DFT results

Compound  Symmetry  Method  Bader volume averaged over Tl sites [Å³]  Bader volume averaged over Hg sites [Å³]  Bader volume averaged over Al sites [Å³]  Bader volume averaged over Cl sites [Å³]
TlHgAlCl4  C2/m  r2SCAN+rVV10  31.7  41.5  4.5  35.0